According to DFT (r2SCAN), Cs5CuO2Te in P4/mmm, No. 123 (under 1.5 GPa) (remark: doubtful) has a static εr of 9.2.
According to DFT (LDA), TiSe in P63/mmc (remark: without LO-TO splitting) has a highest-frequency Γ mode without LO–TO splitting of 281 cm^-1.
According to DFT (LDA), NiAs-type ScTe in P63/mmc (remark: doubtful) has an avg. Fermi velocity vF of 3.174 10⁵ m/s.
At the r2SCAN0+SOC level, Ga7As3Sb4 in R3m, No. 160 shows a calculated direct band gap of 0.574 eV.